{"formula": "In-Zn-O in the amorphous phase (In:Zn at. ratio 1:5)", "case": "Zn atom (neighbours O at 1.95, 1.98 and 2.05 Å; H at 1.57 Å; nearest metal Zn at 2.63 Å; 1.57 Å from the defect) at an O vacancy with one H 2.2 Å away (charge -1; as H on metal; the missing O was bonded to 4 Zn; the metals nearest to the vacant site are Zn at 1.6 Å, Zn at 1.6 Å, Zn at 1.9 Å, Zn at 2.3 Å and Zn at 3.4 Å)", "xc": "HSE06 on r2SCAN geometries", "remark": "such values missed their lab check; a learned potential made the glass; it may ionize in a larger cell; metals trap two of the electrons, and in HSE06 such forms are almost never as stable as charge +1", "⁶⁷Zn quadrupolar coupling constant C_Q [MHz]": 24.3, "quadrupole asymmetry parameter η": 0.37}
{"formula": "wurtzite gallium(III) nitride", "sg": "P6_3mc", "case": "tin–lithium complex (Sn_Ga–Li_Ga), charge 0, spin 1/2, about C1 symmetry, nucleus: N with 4 Ga at 1.95 Å, 2.99 Å from the atom with the most spin", "xc": "r2SCAN on HSE06 geometries", "remark": "in a test radical the isotropic part was over 25% off the all-electron value", "a_iso(¹⁴N) [MHz]": 4.91, "¹⁴N dipolar HFCC A_dip (A∥ = A_iso + 2A_dip) [MHz]": 3.02}
{"formula": "monoclinic hafnia", "case": "hydrogen–sulfur complex (H_i–S_O), ground-state configuration in each charge state", "xc": "r²SCAN", "remark": "not checked against measurements", "transition level ε(+1/-1) measured from the VBM [eV]": 3.25, "shift per unit pressure of the (+1/-1) defect level measured from the valence band edge, ET − EV [meV/GPa]": 10, "pressure dependence of the (+1/-1) level depth below EC, d(EC − ET)/dP [meV/GPa]": -5}
{"formula": "amorphous Sc2O3 network", "case": "one H2 molecule, at one cell's bottleneck, in a ring of 4 Sc and 4 O atoms, centred 1.6 Å from the nearest atom of the undisturbed glass, closest contact H to O 1.69 Å", "xc": "r2SCAN+rVV10", "remark": "a learned potential made the glass; for the intact gas, which may also react with the glass; the top is approximate, as no saddle converged", "jump length across the barrier [angstrom]": 5.0, "max net atomic shift over the hop (glass atoms only) [angstrom]": 0.4, "energy barrier for that single jump from its higher-energy side at coarser settings [eV]": 0.96, "single-hop migration barrier from the deeper site (coarser settings) [eV]": 1.07}
{"formula": "amorphous form of InGaZnO4", "case": "In atom (neighbours O at 2.10, 2.11, 2.14, 2.19, 2.24 and 2.34 Å; nearest metal Ga at 2.94 Å; 8.13 Å from the defect) at an O vacancy holding one H (charge 0; as H on metal; the missing O was bonded to 2 Ga and 2 Zn; nearest metals Zn at 1.7 Å, Zn at 2.0 Å, Ga at 2.2 Å, Ga at 2.4 Å and Zn at 3.4 Å)", "xc": "LAK on r2SCAN geometries", "remark": "not checked against measurements; a learned potential made the glass; the isotropic part lacks core polarization; this form is never the stable one in HSE06", "isotropic part of the ¹¹⁵In hyperfine tensor [MHz]": 57.4, "smallest-magnitude eigenvalue of the In-115 hyperfine matrix [MHz]": 55.0, "principal value of A(¹¹⁵In) with the second-largest magnitude [MHz]": 55.1, "A_max(¹¹⁵In) (hyperfine principal value of largest magnitude) [MHz]": 62.2}
{"formula": "indium(III) phosphide", "sg": "F-43m", "case": "primary knock-on indium atom, 144-atom cell, T = 0 K, struck atom bound to 4 P atoms, initial momentum tilted about 3° from [111] and 3° from the direction of a bonding partner, P atom 2.5 Å forward along the recoil axis at a lateral offset of 0.1 Å", "xc": "r2SCAN molecular dynamics", "peak kinetic energy of the most energetic secondary recoil for a primary recoil of 6.91 eV [eV]": 3.1, "peak kinetic energy of the most energetic secondary recoil for a primary recoil of 8.29 eV [eV]": 3.9, "peak kinetic energy of the most energetic secondary recoil for a primary recoil of 9.95 eV [eV]": 4.8, "peak kinetic energy of the most energetic secondary recoil for a primary recoil of 10.9 eV [eV]": 5.3, "peak kinetic energy of the most energetic secondary recoil for a primary recoil of 11.9 eV [eV]": 5.9}
{"formula": "one additional O atom incorporated in an amorphous Pd80Si20 matrix", "case": "in one cell, at the highest saddle of the easiest endless path, with nearby atoms Pd 2.13, Pd 2.15, Pd 2.24, Pd 2.24, Pd 2.61, Pd 2.64 Å away", "xc": "r²SCAN", "remark": "a learned potential made the glass", "imaginary wavenumber of O with the host held fixed, lowest of its three modes [cm-1]": 102, "O local vibrational mode (LVM) frequency (middle of three, fixed host) [cm-1]": 323, "ν_max of the three O modes (host fixed) [cm-1]": 362}
{"formula": "silicon nitride", "sg": "P31c", "case": "α-Si3N4-type, tension along [2-1-10] under uniaxial stress", "xc": "r²SCAN", "remark": "this method missed its lab check", "ideal tensile strength (first maximum of the true stress) [GPa]": 53.0, "σ_ideal/E": 0.144}
{"formula": "ScAl", "sg": "Pm-3m", "case": "boron trapped by the aluminum vacancy, B coordinated by 8 Sc and 6 Al, vacancy formation energy included, B referenced to α-rhombohedral boron and removed Al to elemental Al", "xc": "RPBE on rescaled r2SCAN geometries", "remark": "not checked against measurements", "solution energy without ZPE correction [eV]": 1.69}
{"formula": "H⁺ release from aqueous [Pt(NO3)(H2O)3]⁺ to form dissolved [Pt(NO3)(OH)(H2O)2]", "case": "ligand, in any protonation state: nitrate", "xc": "ωB97M-V/SMD//B3LYP-D4 with 12 explicit outer waters", "remark": "this method missed its lab check; the method's mean absolute error on like measurements is 1.6 log units", "acid dissociation exponent at 25 °C": 1.0, "standard Gibbs free energy of reaction at 25 °C [kJ mol⁻¹]": 5.5}
{"formula": "a single Pb adatom on Ag(111)", "xc": "PBEsol", "remark": "the same calculation in r2SCAN+rVV10 missed its lab check on metal adatoms", "adsorption energy referenced to the isolated gas-phase atom (negative if bound) [eV]": -3.025}
{"formula": "Na_1 on Ni(111)", "xc": "transition-state theory on RPBE", "remark": "the same calculation in r2SCAN+rVV10 missed its lab check on barriers; a barrier under about 0.01 eV isn't resolved; the prefactor is assumed, and may be tenfold off; only a scale, as the barrier is under 3 kT", "single-path hopping rate in the most favourable direction at 25 °C [s⁻¹]": 5.3e+12, "single-path hopping rate in the most favourable direction at 100 °C [s⁻¹]": 6.9e+12, "single-path hopping rate in the most favourable direction at 250 °C [s⁻¹]": 1e+13, "single-path hopping rate in the most favourable direction at 400 °C [s⁻¹]": 1.3e+13}
{"formula": "dissociation of adsorbed SiHCl3 into adsorbed SiCl3 and H on PF3-precovered Co/Si-terminated CoSi(100) (4.3 PF3/nm²)", "case": "lateral cell area: 1.17 nm²", "xc": "r2SCAN+rVV10//rev-vdW-DF2", "remark": "the same calculation in rev-vdW-DF2 missed its lab check on clean surfaces' barriers; the slab's lower magnetic state isn't used; it binds differently on the clean surface; the clean surface's value is doubtful; the top lies below the separated reactants or products", "change in transition-state energy from the clean surface, with both energies relative to the gas [eV]": 0.50}
{"formula": "Ge–H bond of the SiGe model cluster GeH(SiH3)2–H oxidized by aqueous CH3C(O)OOH in the presence of HF", "case": "microsolvated by 3 additional waters, 1 M etchant with its components preassociated, oxidation in a single step", "xc": "ωB97M-V/SMD//B3LYP-D4", "remark": "this method missed its lab check; probably too high, as this functional overestimates saddles with a long O-O bond", "free energy barrier from the separated reactants at 25 °C for forming Ge–O and H–O bonds and breaking Ge–H and O–O bonds with transfer of 2 H [kJ mol⁻¹]": 127.3}
{"formula": "reaction MoCp2Cl2* + Al* → MoCp2Cl* + AlCl* on Mo(110) precovered with 14.3 Al per nm²", "case": "lateral cell area: 1.75 nm²", "xc": "rev-vdW-DF2", "remark": "the barrier may be too high, as the path starts above the reactants' lowest state; a lower path, on which other bonds change too, may exist", "TS Mo···Cl distance (bond cleavage) [angstrom]": 2.48, "Cl–Al distance in the transition state, forming bond [angstrom]": 3.20, "ν‡ (magnitude of the imaginary frequency, fixed slab) [cm-1]": 20, "net Bader charge on the adsorbate in the activated complex [e]": -1.65, "ZPE correction to Ea,fwd [eV]": -0.07}
{"formula": "chd adsorbed on Pt(111)", "case": "chd: 1,3-cyclohexadiene", "xc": "detailed balance with unit sticking on r2SCAN+rVV10//rev-vdW-DF2", "remark": "the same calculation in rev-vdW-DF2 missed its lab check on binding energies", "lg(k_des/s⁻¹) at T = 200 °C": -11.9, "lg(k_des/s⁻¹) at T = 300 °C": -6.6, "lg(k_des/s⁻¹) at T = 400 °C": -2.9}